{"formula": "B1 magnesium sulphide", "case": "(001) surface, 10.4 Å thick film", "xc": "SCAN", "calculated minimum vertical band gap [eV]": 4.022}
{"formula": "Ga5AlSbP5", "sg": "Cm", "xc": "PBE+D3(BJ)", "remark": "doubtful: it includes the strain energy of another functional's geometry", "formation energy referenced to the Cm phases of Ga₅AlSb₆ and Ga₅AlP₆ [meV atom⁻¹]": 33.52}
{"formula": "W2MoSi6", "sg": "C2/m", "case": "Ni substituting for Si (next to 2 Mo, 5 Si and 3 W), 1 in 30", "xc": "r2SCAN", "near-Fermi-level density of states (DOS, window half-width ≈ 0.4 eV) [states/eV per atom]": 0.258}
{"formula": "ferroelectric lithium metatantalate", "case": "(11-20) surface, 10.3 Å thick film", "xc": "PW91", "remark": "doubtful: it includes the strain energy of another functional's geometry", "surface energy σ [J/m2]": 1.25}
{"formula": "tetragonal tungsten hemiboride", "sg": "I4/mcm, No. 140", "case": "(101) surface, 9.1 Å thick film", "xc": "SevenNet-l3i5 (machine-learned potential)", "surface energy σ [J/m2]": 3.71}
{"formula": "AlNO4", "sg": "I-4", "case": "(100) surface, 9.2 Å film", "xc": "PBE+D3", "calculated band gap [eV]": 2.74}
{"formula": "hexagonal NbVMo₂S₈", "sg": "P-6m2, No. 187", "case": "neutral Nb(Mo), 36-site supercell", "xc": "rVV10", "near-Fermi-level density of states (DOS, window half-width ≈ 0.4 eV) [states/eV per atom]": 0.413, "spin polarization around the Fermi energy [%]": -13.86, "net spin magnetisation per cell [μ_B]": 2.646, "maximum site-projected spin moment [μ_B]": 0.768}
{"formula": "2H-carborundum", "case": "(10-10) surface, 13.3 Å slab, dangling bonds saturated with H", "xc": "HSE06", "calculated minimum vertical band gap [eV]": 3.997, "measured": "bulk SiC (3C, F-43m): smallest direct gap 6.0 eV (298 K)"}